Computed values

r2SCAN run on HfVAl6 (space group P4/mmm) finished: mean interband ε2 from 800 to 2500 nm = 24
r2SCAN run on tetragonal TiIr4Al3 (space group #139) finished: mean interband ε2 from 800 to 2500 nm = 11
r²SCAN+rVV10 run on tetragonal Sr2AgAu3Sb4 (space group #115) finished: mean interband ε2 from 800 to 2500 nm = 17
r2SCAN run on tetragonal YTi2Rh3 (space group #123) finished: mean interband ε2 from 800 to 2500 nm = 40
r2SCAN run on Zr2ZnGe (space group P21/m) finished: mean interband ε2 from 800 to 2500 nm = 21
r2SCAN run on Zr2Ir2In (space group P4/mbm) finished: mean interband ε2 from 800 to 2500 nm = 45
r2SCAN run on tetragonal Pt3Zn (space group #139) finished: mean interband ε2 from 800 to 2500 nm = 62
r2SCAN run on hexagonal Y4AuC2Sb (space group #187) finished: mean interband ε2 from 800 to 2500 nm = 15
r2SCAN run on orthorhombic Y6Ru2In (space group #71) finished: mean interband ε2 from 800 to 2500 nm = 35
r2SCAN run on tetragonal Yb2MgSi2 (space group #127) finished: mean interband ε2 from 800 to 2500 nm = 23
r2SCAN run on hexagonal HoAgPb (space group #186) finished: mean interband ε2 from 800 to 2500 nm = 16
r2SCAN run on orthorhombic La2Rh3Si5 (space group #72) finished: mean interband ε2 from 800 to 2500 nm = 33
r2SCAN run on La2Ir4Sn3Sb (space group P-4m2) finished: mean interband ε2 from 800 to 2500 nm = 35
r²SCAN+rVV10 run on orthorhombic Ag2TeSe4 (space group #55) finished: mean interband ε2 from 800 to 2500 nm = 25
r2SCAN run on Cu3Ag (space group C2/m) finished: mean interband ε2 from 800 to 2500 nm = 13
r2SCAN run on tetragonal YFeNiP2 (space group #119) finished: mean interband ε2 from 800 to 2500 nm = 24
r2SCAN run on orthorhombic Pd6Ag5S (space group #71) finished: mean interband ε2 from 800 to 2500 nm = 43
r2SCAN run on Y2Pt2Ge (space group C2/c) finished: mean interband ε2 from 800 to 2500 nm = 37
r2SCAN run on tetragonal La2Ir4InAs3 (space group #115) finished: mean interband ε2 from 800 to 2500 nm = 22
r2SCAN run on Ag2CuGeSe4 (space group I-4) finished: mean interband ε2 from 800 to 2500 nm = 6.7
r2SCAN run on orthorhombic Au4Ge (space group #65) finished: mean interband ε2 from 800 to 2500 nm = 24
r2SCAN run on orthorhombic TmRuSi (space group #62) finished: mean interband ε2 from 800 to 2500 nm = 27
r2SCAN run on tetragonal Ti2PtZn2 (space group #139) finished: mean interband ε2 from 800 to 2500 nm = 33
r2SCAN run on tetragonal LaRu2In2B (space group #123) finished: mean interband ε2 from 800 to 2500 nm = 28